amorphous InGaZnO₄ quenched at 270 K/ps, Zn atom (bonded to 4 O; 2.78 Å from the defect) at interstitial H (charge +1; as a hydroxyl; nearest metals Ga at 2.3 Å, Zn at 2.5 Å, Zn at 2.6 Å, Ga at 2.6 Å and Zn at 2.8 Å) / r2SCAN (remark: not checked against measurements; a learned potential made the glass; includes a lasting rearrangement of the glass; without the cell's charged background, about 0.2 eV higher per unit of positive charge; with the core hole its sign may differ) / initial-state chemical shift of the Zn 1s binding energy from its mean in the defect-free film: -0.54 eV / defect-induced initial-state shift in the Zn 1s binding energy of the same atom: 0.18 eV
α-cristobalite SiO2(101) with 4.9 single silanols per nm², O atom (in C4H11O3Si; bonded to C and Si) of the adsorbed product of the step O-Si(OEt)3* + H2O → O-Si(OH)(OEt)2* + EtOH (earlier: Si(OEt)4 binds at O-H and loses OEt as EtOH), coverage 0.61 per nm² / r2SCAN ΔSCF on r2SCAN+rVV10 geometries (remark: not checked against measurements; the product may have lower forms) / shift in oxygen 1s binding energy from that of oxygen bonded to carbon and silicon in tetraethoxysilane vapour: 0.37 eV / initial-state part of the O 1s shift (relative to O bonded to C and Si in gaseous Si(OEt)4): 0.85 eV / final-state (screening) part of the O 1s shift (relative to O bonded to C and Si in gaseous Si(OEt)4): -0.48 eV